Task: estimate the DFT (r2SCAN) result for Sr₂PdAgIn₄ (space group Amm2, orthorhombic).
Answer: interband part of Im ε(ω) at a photon energy of 0.5 eV 47, interband part of Im ε(ω) at a photon energy of 0.75 eV 40, interband part of Im ε(ω) at a photon energy of 1 eV 33, interband part of Im ε(ω) at a photon energy of 1.25 eV 27, interband part of Im ε(ω) at a photon energy of 1.5 eV 20 and interband part of Im ε(ω) at a photon energy of 2 eV 18